Computed values

r2SCAN+rVV10 run on bare C54-TiSi2(001), surface Ti atom (bonded to H and 7 Si, and to Si of the adsorbate; 0.1 Å above the adsorbate-free surface's top heavy atom) beside intact adsorbed SiH4, coverage 0.64 per nm² (remark: the thin slab distorts; the surface is metastable, as it has a lower form) finished: Ti-H bond distance = 1.85 Å, smallest bond length d(Ti–Si) = 2.59 Å, largest bond length d(Ti–Si) = 2.95 Å, titanium–silicon bond distance to the adsorbate = 2.65 Å